Calculated properties

When C on O's site next to Sc on Hf's site in HfO2 in Pca21 (charge 0, spin 1/2, on the O site with 3 Hf at a mean 2.10 Å, about C1 symmetry, nucleus: Hf with 7 O at 2.03 to 2.25 Å, 4.64 Å from the atom with the most spin) is calculated with PBEsol on HSE06 geometries (remark: this charge is never the stable one; the electron may be partly the host's own), the N↑ − N↓ in the atom's Voronoi cell is 0.004 electrons. We ran r2SCAN on HSE06 geometries on the S_Si-S_Si associate in diamond cubic elemental silicon (charge +1, spin 1/2, about D3d symmetry, nucleus: Si with 4 Si at 2.35 to 2.36 Å, 4.47 Å from the atom with the most spin, mean of 6 alike) (remark: probably depends on the cell's size; sensitive to the k-mesh) and found that its N↑ − N↓ in the atom's Voronoi cell is 0.002 electrons. We ran DFT-HSE06 on the Sc_Si-C_i associate in 4H-carborundum (4H polytype, charge -2, spin 1/2, on the quasi-cubic site of Si, about Cs symmetry, nucleus: Sc with 5 C at 2.09 to 2.17 Å, part of the defect, 2.09 Å from the atom with the most spin) and found that its N↑ − N↓ in the atom's Voronoi cell is 0.134 electrons, its atomic p spin population ρ_p (PAW sphere) is 0.020 electrons and its N_d↑ − N_d↓ in the atom's PAW sphere is 0.121 electrons. When the As_Ga-Te_As associate in zinc-blende gallium monoarsenide (charge 0, spin 1/2, about C3v symmetry, nucleus: Te with 3 Ga at 2.63 Å, part of the defect, 3.43 Å from the atom with the most spin) is calculated with DD-PBE0 on HSE06 geometries, the N↑ − N↓ in the atom's Voronoi cell is 0.022 electrons.